DFT results

Calculations on the gas-phase dissociative electron attachment e⁻ + TeHEt → TeH⁻ + C2H5 with B2GP-PLYP-D3(BJ)//ωB97X-D3(BJ) (remark: not checked against measurements) yield a thermochemical threshold Eth(0 K) of 0.15 eV.
With r2SCAN + T-matrix and Boltzmann transport, we obtain for hydrogen in an interstitial position (H(i)) in 3C-GaP (charge +1, no free-carrier scattering, 1e20 defects/cm³) (remark: this method missed its lab check on dopants that give free carriers; the defect's scattering is probably a little low; rough, as an atom is too loosely held to be harmonic) an average phonon-defect relaxation rate 1/τ at 0.5 THz, force-constant change only of 0.049 ns⁻¹, an average phonon-defect relaxation rate 1/τ at 1 THz, force-constant change only of 1.1 ns⁻¹, an average phonon-defect relaxation rate 1/τ at 1.5 THz, force-constant change only of 13 ns⁻¹, an average phonon-defect relaxation rate 1/τ at 2 THz, force-constant change only of 130 ns⁻¹ and an average phonon-defect relaxation rate 1/τ at 3 THz, force-constant change only of 47 ns⁻¹.